Computed values

At the rev-vdW-DF2 level, SiH3Cl adsorbed on Si-terminated tetragonal MoSi2(112) precovered with 2.4 (CH3)3CN per nm² (1.65 nm² cell) shows a d_Si–H of the adsorbed species of 1.49 Å and a d_Si–Cl of the adsorbed species of 2.08 Å.

At the r2SCAN+rVV10//rev-vdW-DF2 level, Pt(CH3)3Cp adsorbed on Si-terminated PtSi(011) (axes b < a < c) precovered with 3.8 N(CH3)2 per nm² (1.58 nm² cell) (remark: the same calculation in rev-vdW-DF2 missed its lab check on clean surfaces) shows a formation energy (against Pt(CH3)3Cp(g)) of -0.60 eV.

According to rev-vdW-DF2, the band of the O-H stretch of OH bonded to two Hf (the lower in wavenumber of 2 such; one mode per cell) at the reacting site before the step O-H* + O-HfCl3* → (O)2HfCl2* + HCl (earlier: HfCl4 binds at O-H and loses Cl as HCl) on a-HfO2 surface at a coverage of 6.7 OH/nm² (1.2 nm² cell) (remark: such values missed their lab check in r2SCAN+rVV10; one small patch, and a learned potential made the glass) has a harm. freq. of 3626 1/cm.

At the r2SCAN level, a Ga atom (with a share of the trapped electrons; neighbours O at 1.94, 1.95, 1.99 and 2.14 Å; nearest metal Ga at 2.44 Å; 1.71 Å from the defect) at an O vacancy with one H 3.0 Å away (charge -1; as H on metal; the missing O was bonded to 3 Ga; the metals nearest to the vacant site are Ga at 1.4 Å, Ga at 1.7 Å, Ga at 2.2 Å, Ga at 3.5 Å and Ga at 3.5 Å) in amorphous In-Ga-O with In:Ga = 1:5 (remark: not checked against measurements; a learned potential made the glass; metals trap two of the electrons, and in HSE06 such forms are almost never as stable as charge +1; includes a lasting rearrangement of the glass; without the cell's charged background, about 0.2 eV higher per unit of positive charge; with the core hole its sign may differ) shows a ΔEB(Ga 1s, initial state) with respect to the pristine-film Ga average of -0.06 eV and an initial-state chemical shift of the Ga 1s XPS binding energy from the same atom's defect-free value of -0.09 eV.